formula; symmetry; system; theory; remark; result
cubic Ni2In; Fd-3m; -; r2SCAN; -; electron-phonon coupling strength λ 0.442
AlB2-type TiB2; P6/mmm; -; r2SCAN; -; "electron-phonon coupling strength λ 0.118; conduction-electron mean free path at 300 K 37.12 nm"
rhombohedral HfNbC2; R-3m; +3% biaxial strain in the (11-20) plane, other dimensions held; r2SCAN; -; "electron-phonon coupling strength λ 0.888; conduction-electron mean free path at 300 K 3.159 nm"
orthorhombic Ru3Ir; Pmm2; on the lattice of Ru3Ni; PBEsol; -; "electron-phonon coupling strength λ 0.356; conduction-electron mean free path at 300 K 10.31 nm"
cubic HfPdAgIn; F-43m; -; r2SCAN; -; "electron-phonon coupling strength λ 0.396; conduction-electron mean free path at 300 K 6.107 nm"
PdAg3N; Pm-3m; -; PBEsol; doubtful; "electron-phonon coupling strength λ 0.074; conduction-electron mean free path at 300 K 26.20 nm"
orthorhombic TiZn; Pmma; on the lattice of TiAl; PBEsol; -; "electron-phonon coupling strength λ 0.400; conduction-electron mean free path at 300 K 3.188 nm"
cubic Ir7Cd; Fm-3m; on the lattice of Ir7In; r2SCAN; -; "electron-phonon coupling strength λ 0.513; conduction-electron mean free path at 300 K 5.923 nm"